DFT results

[HSE] MgCoO3 in R-3, (0001)-oriented surface, 18.0 Å thin film: ionization potential = 9.0 eV
[r²SCAN+D3(BJ)-ATM] SrLaCuTe3 in P2_1/m, (010)-oriented surface, 6.6 Å thin film: ionization potential = 4.4 eV
[vdW-DF2] YHBrI, sheet (remark: doubtful): ionization potential = 6.4 eV
[r²SCAN+rVV10] HgZn4Te5 in Imm2, (100)-oriented surface, 8.7 Å thin film: ionization potential = 5.4 eV